Computed values

1. Sc₄PtNi₃ in R-3m, #166, (11-20)-oriented surface, 8.9 Å film: HSE06 workfunction 3.53 eV
2. Sc₂MoMn in P4mm, #99, (110)-oriented surface, 8.5 Å film: HISS workfunction 3.67 eV
3. Sc2As in P4/nmm, (001) surface, 14.8 Å film: r²SCAN+SOC workfunction 2.51 eV
4. Nb₂Rh₃Zn in P4/mmm, #123, (110)-oriented surface, 4.1 Å film: PBEsol workfunction 4.33 eV
5. HfCrSi in Pnma, #62, (001)-oriented surface, 11.7 Å film: HSE06 workfunction 4.24 eV
6. YAuCuSi2 in I-4m2, (100) surface, 8.1 Å film: HSE06 workfunction 4.05 eV
7. Hf3AuGa3 in C2/m, (100) surface, 9.6 Å film: r2SCAN workfunction 4.10 eV
8. LaPt₂Zn₄ in P4₂/mnm, #136, (100)-oriented surface, 11.3 Å film: r²SCAN+SOC workfunction 4.10 eV